{"formula": "CdI2-type nickel dioxide", "case": "+1.5% [1-100] uniaxial strain, lateral dimensions fixed", "xc": "r2SCAN+D3(BJ)", "average distance from each atom to its closest neighbor [Å]": 1.864, "shortest bond length from O to its first coordination sphere [Å]": 1.864, "first-shell O bond distance (max.) [Å]": 1.873}
{"formula": "rhombohedral ordered Hg0.4Zn0.6S0.4Se0.6", "sg": "R3m", "case": "cell parameters taken from Cd2Zn3S2Se3", "xc": "r2SCAN meta-GGA", "average distance from each atom to its closest neighbor [Å]": 2.438, "⟨dNN⟩ (Hg site, 4-fold coordination) [Å]": 2.579}